When YCo2P2 [I4/mmm] is calculated with hybrid DFT (HSE06) (remark: without LO-TO splitting), the highest zone-center phonon frequency is 404 cm⁻¹.

We ran DFT (PBEsol) on Y3InN [Pm-3m] (+2.25% biaxial strain in the (001) plane, other dimensions held) (remark: without LO-TO splitting) and found that its highest zone-center phonon frequency is 414 cm⁻¹.

When Ta2V3Ni [R-3m] is calculated with DFT (r2SCAN), the resistivity at 300 K is 57.6 μΩ cm.

We ran hybrid DFT (HSE06) on MgHg3RhNi [C2/m] and found that its volume is 20.1 Å³ per atom.

We ran hybrid DFT (HSE06) on Zn2Ge2P3Sb [C2] (-3.6% uniaxial strain along [010]) and found that its lowest optical phonon at the zone centre (negative if imaginary) is 80.98 cm⁻¹.

When ordered In0.75Al0.25Sb0.25P0.75 [Pmm2, No. 25] is calculated with MS2 (remark: doubtful: it includes the strain energy of another functional's geometry), the formation energy is -0.24 eV per atom.

When L12 TaIr3 [Pm-3m] is calculated with DFT (r2SCAN), the density of states within about 0.2 eV of the Fermi level is 0.315 states/eV per atom, the mean Fermi velocity is 6.595 10⁵ m/s, the Drude plasma energy (mean over directions) is 5.384 eV and the resistivity times mean free path, ρλ (mean over directions) is 13.78 10⁻¹⁶ Ω m².

When Li4NI [P4/nmm] is calculated with LAK, the hole mass (harmonic mean over directions) is 1.035 m_e.

We ran DFT (r2SCAN) on CeAg2Ga [Fm-3m] and found that its net magnetic moment is 0.26 μB per atom.

When V5Mo [Cmmm] is calculated with DFT (PBEsol), the density of states within about 0.2 eV of the Fermi level is 1.397 states/eV per atom.

We ran DFT (r2SCAN) on Co9NiIr2 [P-62m, No. 189] and found that its density is 11.77 g/cm³, its mean distance to the nearest neighbour is 2.472 Å, its lattice constant a is 4.404 Å, its lattice constant c is 8.177 Å, its mean distance from Ni to its 12 nearest neighbours is 2.556 Å and its mean distance from Ir to its 12 nearest neighbours is 2.564 Å.

When BaSeBr [Immm, No. 71] (-1.5% axial strain in the [010] direction) is calculated with DFT (PBEsol), the theoretical band gap is 1.42 eV.

We ran SevenNet-l3i5 (machine-learned potential) on Pd5Zn [Cmmm, No. 65] and found that its lowest optical phonon at the zone centre (negative if imaginary) is 100.9 cm⁻¹.

We ran PET-OMat-S (machine-learned potential) on B5N4P [I-4] and found that its formation energy is -0.76 eV per atom.

When InB4N5 [Imm2] is calculated with hybrid DFT (HSE06), the theoretical smallest direct gap is 3.617 eV and the hole mass (harmonic mean over directions) is 0.983 m_e.

Measurements on RhIn (Pm-3m) find a = 3.2 Å (CsCl type (B2)). We ran DFT (r2SCAN) on CsCl-type RhIn [Pm-3m, No. 221] and found that its lattice constant a is 3.204 Å, its density is 10.99 g/cm³, its mean distance to the nearest neighbour is 2.775 Å, its shortest distance from Rh to its first shell of neighbours is 2.775 Å and its longest distance from Rh to its first shell of neighbours is 2.775 Å.